Computed values

rev-vdW-DF2 gives Ti(N(CH3)2)2 adsorbed on Si-terminated C54-TiSi2(111) a Bader charge on the adsorbate (net) of -0.24 e, a Δφ on adsorption at 1.36 nm² per adsorbate of -1.00 eV and an ω_max of the adsorbate (harmonic) of 3008 cm-1. harmonic transition-state theory on rev-vdW-DF2 gives Ti(cyclo[CCHCHCHCHCH])* → Ti* + cyclo[CCHCHCHCHCH]* on N/Ti-terminated TiN(100) (remark: this method missed its lab check on barriers; no saddle was found on the path) a base-10 logarithm of the forward reaction rate constant in s⁻¹ at 200 °C of -5.4, a base-10 logarithm of the forward reaction rate constant in s⁻¹ at 300 °C of -2.0 and a base-10 logarithm of the forward reaction rate constant in s⁻¹ at 400 °C of 0.4. RPBE//r²SCAN+rVV10 gives the etch step (*O)3SiH + HF(g) + H2O(g) → (*O)2SiHF + *OH + H2O(g) (HF breaking the Si-O back bond, with H2O as the proton's relay) on low-cristobalite SiO₂(101) carrying 4.9 single silanol (≡Si–OH) sites per nm² (periodic slab with a lateral area of 1.63 nm²) (remark: r2SCAN+rVV10 missed its lab check on barriers; a better way to the gas may need less) a largest forward energy span between any two states of the reaction profile, including desorption of 1.37 eV. RPBE ΔSCF on r²SCAN+rVV10 geometries predicts that an O atom (in C5MoO5; bonded to C; one of 5 alike) of reacted Mo(CO)6 (split into C5MoO5 (on Al and Ni) and CO (on Ni)) on pristine NiAl(110) (1.08 nm⁻² coverage) (remark: not checked against measurements; other products may be lower) has a core-level shift (CLS) of O 1s, after addition of the surface's pre-adsorption work function, with respect to O bound to C in the free hexacarbonylmolybdenum(0) molecule of -2.54 eV. r2SCAN gives interstitial W in CoSi2 (Fm-3m) a W Bader charge of 0.33 e, a μ(W) of 0.0 Bohr magnetons, a defect relaxation volume of 14.1 Å³, a closest W-Si contact of 2.48 Å and a closest W-Co contact of 2.64 Å. PBEsol predicts that the band of the symmetric B-H stretch of BH2 bonded to Ge and Si (one mode per cell) at the reacting site after the step BH3(g) → BH2* + H* (at the two atoms of one dimer (bare Si and bare Ge)) on Si(001)-2×1 with adsorbed H on all spectator sites (lateral cell size 2.4 nm²) (remark: the product may have lower forms) has a harmonic frequency of 2425 cm-1. r2SCAN gives an In atom (with a share of the trapped electrons; neighbours O at 2.09, 2.16, 2.29 and 2.58 Å; nearest metal In at 2.76 Å; 2.74 Å from the defect) at an O vacancy holding one H (charge -1; as H on metal; the missing O was bonded to 1 In and 2 Zn; nearest metals Zn at 1.9 Å, Zn at 2.2 Å, In at 2.4 Å, In at 2.8 Å and Zn at 3.1 Å) in amorphous In-Ga-Zn-O (In:Ga:Zn = 2:1:3) (remark: not checked against measurements; a learned potential made the glass; it may ionize in a larger cell; metals trap two of the electrons, and in HSE06 such forms are almost never as stable as charge +1; without the cell's charged background, about 0.2 eV higher per unit of positive charge; with the core hole its sign may differ) an initial-state ΔBE(In 1s) vs. the In mean in the defect-free film of 0.25 eV and an initial-state indium 1s core-electron binding energy minus that of the same atom without the defect of 0.16 eV. r²SCAN+rVV10 predicts that interstitial F at the coincidence interface of Al3Sc(111) with two sheets of graphene (most stable interstitial site, one solute atom per 0.87 nm², matched at 3:16 surface cells, rotated by 30°, graphene strained by 1.8% and 1.8%) (remark: not checked against measurements; an idealized interface, with no sites tried inside the graphene) has an interstitial segregation energy with respect to bulk Al₃Sc (negative if segregation is exothermic) of -2.43 eV.